bond scission of adsorbed BHOH that gives BOH* and H* on ruthenium (0001) by optB88-vdW//rev-vdW-DF2 (remark: not checked against measurements; a bond is so stretched that an adsorbate may be little more than its pieces) => reaction energy (each species adsorbed separately) -0.18 eV
a-Ta2O5 (4.7 OH/nm²), reaction [C2H3O2]* + MoCl5 → Cl* + [C2H3O2]MoCl4* at a full inhibitor layer of acetic acid (bound by AcOH + OH* → C2H3O2* + H2O; 3.9 per nm²), supercell area of 1.27 nm² by rev-vdW-DF2//r2SCAN+rVV10 (remark: not checked against measurements; in the adsorbed product the ligand only bridges to the surface; one patch of a glass that a learned potential made; other bonds change too; the slab has a lower form) => reaction energy (from the separated reactants to the adsorbed products) -1.33 eV
organosilicate glass (SiCOH) with one methyl group to each Si (modelled as Si22C22O33H66), reaction Si-O + HF → Si-F + H-O of one molecule with one Si-O bond, at one 1.63 Å bond picked for a low product, with the attacked Si bonded to 3 O and 1 C, and the leaving O to 2 Si at an angle of 135° to the bond by r2SCAN on r2SCAN+rVV10 geometries (remark: the same calculation in r2SCAN+rVV10 missed its lab check on reaction energies; the glass is a bond-switching model) => reaction energy (from the free gas and the empty glass, negative if favourable) -0.72 eV
SiH3N(C(CH3)(NCH3))(CH3)_ad → SiH2N(C(CH3)(NCH3))(CH3)_ad + H_ad on NiSi2(111) (Si termination) by optB88-vdW//rev-vdW-DF2 (remark: not checked against measurements) => reaction energy (each species adsorbed separately) -0.79 eV